Simulation summary

- LiGaC in P63/mmc: GGA-PBEsol (remark: without LO-TO splitting) highest phonon wavenumber at q = 0 (without LO–TO splitting) 658 cm^-1
- Ga3Co4Nb in I4/mmm, no. 139: PET-OMat-S (machine-learned potential) (remark: without LO-TO splitting) highest phonon wavenumber at q = 0 (without LO–TO splitting) 254 cm^-1
- Pt6CoFe5 in Immm, no. 71: PET-OMat-S (machine-learned potential) (remark: without LO-TO splitting) highest phonon wavenumber at q = 0 (without LO–TO splitting) 241 cm^-1
- Ni3Ta2 in P4/nmm, no. 129: SevenNet-l3i5 (machine-learned potential) (remark: without LO-TO splitting) highest phonon wavenumber at q = 0 (without LO–TO splitting) 268 cm^-1
- Zn2CoFeV8 in I4/mmm, no. 139: PET-OMat-S (machine-learned potential) (remark: without LO-TO splitting) highest phonon wavenumber at q = 0 (without LO–TO splitting) 298 cm^-1
- Ta4TiCrFe2 in P4/mmm: MACE-MPA-0 (machine-learned potential) (remark: without LO-TO splitting) highest phonon wavenumber at q = 0 (without LO–TO splitting) 283 cm^-1
- Pb2Mg2SSe3 in P4mm: BEEF-vdW (remark: without LO-TO splitting) highest phonon wavenumber at q = 0 (without LO–TO splitting) 271 cm^-1
- AlRhMo2 in P4/mmm, no. 123: MACE-MPA-0 (machine-learned potential) (remark: without LO-TO splitting) highest phonon wavenumber at q = 0 (without LO–TO splitting) 311 cm^-1
- BaPbTeO6 in P312: GGA-PBEsol (remark: without LO-TO splitting) highest phonon wavenumber at q = 0 (without LO–TO splitting) 650 cm^-1
- Be2SnGeBi4 in I-4, no. 82: MACE-MPA-0 (machine-learned potential) (remark: without LO-TO splitting) highest phonon wavenumber at q = 0 (without LO–TO splitting) 416 cm^-1
- SnCu2SeS2 in Cc, no. 9: r²SCAN (remark: without LO-TO splitting) highest phonon wavenumber at q = 0 (without LO–TO splitting) 339 cm^-1
- CdBr2, 2D sheet, uniaxially strained in-plane by +2%, normal to a shortest lattice vector, remaining dimensions unchanged: BLYP (remark: without LO-TO splitting) highest phonon wavenumber at q = 0 (without LO–TO splitting) 157 cm^-1
- C5H5N3O in P-1, no. 2, at 2 GPa: r2SCAN+D3(BJ) (remark: without LO-TO splitting) highest phonon wavenumber at q = 0 (without LO–TO splitting) 3578 cm^-1
- Au4Ba3Sr in P3m1, no. 156: GGA-PBEsol (remark: without LO-TO splitting) highest phonon wavenumber at q = 0 (without LO–TO splitting) 119 cm^-1
- HgAu2SiSTe3 in Cm, no. 8: SevenNet-0 (machine-learned potential) (remark: without LO-TO splitting) highest phonon wavenumber at q = 0 (without LO–TO splitting) 470 cm^-1
- Zn3HgMgSe5 in Imm2, no. 44: PET-MAD-S 1.6 (machine-learned potential) (remark: without LO-TO splitting) highest phonon wavenumber at q = 0 (without LO–TO splitting) 328 cm^-1
- Fe2MnRh6Ti3 in C2/m, no. 12: PET-OMat-S (machine-learned potential) (remark: not the ground state; without LO-TO splitting) highest phonon wavenumber at q = 0 (without LO–TO splitting) 263 cm^-1
- NaDySSe in R3m: SevenNet-0 (machine-learned potential) (remark: without LO-TO splitting) highest phonon wavenumber at q = 0 (without LO–TO splitting) 233 cm^-1
- NbCu3Te4 in I-42m, no. 121: PET-OMAD-S (machine-learned potential) (remark: without LO-TO splitting) highest phonon wavenumber at q = 0 (without LO–TO splitting) 242 cm^-1
- Pb4SSe2Te in P4mm, no. 99: GGA-PBEsol (remark: without LO-TO splitting) highest phonon wavenumber at q = 0 (without LO–TO splitting) 189 cm^-1
- NiV7 in Im-3m, no. 229: MEAM (force field) (remark: without LO-TO splitting) highest phonon wavenumber at q = 0 (without LO–TO splitting) 329 cm^-1
- Al2OsB2 in P4/mbm, no. 127: GGA-PBEsol (remark: without LO-TO splitting) highest phonon wavenumber at q = 0 (without LO–TO splitting) 781 cm^-1
- Au5Ag2 in R-3m, no. 166: GGA-PBEsol (remark: without LO-TO splitting) highest phonon wavenumber at q = 0 (without LO–TO splitting) 169 cm^-1
- RuYSr2O6 in P4/mmm, no. 123: SevenNet-0 (machine-learned potential) (remark: without LO-TO splitting) highest phonon wavenumber at q = 0 (without LO–TO splitting) 754 cm^-1